Compound & Symmetry & Theory & Result \\
\hline
KVO3 & Pbcm, #57 & r2SCAN meta-GGA & a-axis hole effective mass 2.2 m0; hole effective mass along [010] 9.2 m0; m_h* (∥ c) 12 m0 \\
ScVGe & I4/mmm & r2SCAN meta-GGA & Ge 4p orbital occupancy per atom 3.4; occupied Ge 4p band centre relative to E_F -2.54 eV \\
C30H22Br8Cd2N4O12 & P-1, #2 & r2SCAN+rVV10 & E_above_hull 291 meV/atom; cohesive energy E_c 4.83 eV/atom; D_calc 2.63 g/cc \\
Rb3LaCe2Te6 & C2/m, #12 & r2SCAN+rVV10 & V_zz at the La nucleus 2.20 ×10²¹ V/m²; η_Q(La) 0.01; abs(C_Q) for La 10.9 MHz; frequency of the uppermost La NQR line 2.35 MHz \\
Hf6RhIn2 & P-62m & r2SCAN meta-GGA & V_zz at the Rh nucleus 20.4 ×10²¹ V/m²; η_Q(Rh) 0.00; V_zz at the In nucleus 16.4 ×10²¹ V/m²; η_Q(In) 0.00; abs(C_Q) for In 307 MHz; frequency of the uppermost In NQR line 51.2 MHz \\
Li2HfS3 & C2/m, #12 & r2SCAN meta-GGA & ⟨q_Bader⟩(Li) 0.91 e; ⟨q_Bader⟩(Hf) 2.28 e; ⟨q_Bader⟩(S) -1.36 e \\
ScPd6Al & P4/mmm & r2SCAN meta-GGA & electronic DOS at the Fermi energy 0.71 per eV per atom \\
CsBe2PH2 & Cmcm, #63 & r2SCAN shifted to the HSE06 gap & refractive index along the a axis at 589 nm 2.10; b-axis refractive index at 589 nm 2.21; refractive index for 589 nm light polarised parallel to the c-axis 2.18 \\